DFT results

Hf4BN3 (space group R-3m), spin-orbit: if heavy
functional: Eliashberg theory (on r2SCAN's linear response, with PBEsol's spin-orbit correction)
coherence length without defects in r2SCAN, with any correction for spin-orbit coupling: 80 nm
spread of the superconducting gap over the Fermi surface in r2SCAN, with any correction for spin-orbit coupling: 75 %
product of λ and the phonons' mean square energy in r2SCAN, with any correction for spin-orbit coupling: 973 meV²

inverse perovskite La3SnN
functional: Eliashberg theory (on r2SCAN's linear response, with PBEsol's spin-orbit correction)
coherence length without defects in r2SCAN, with any correction for spin-orbit coupling: 237 nm
product of λ and the phonons' mean square energy in r2SCAN, with any correction for spin-orbit coupling: 171 meV²
logarithmic mean energy of the phonons that couple: 11.4 meV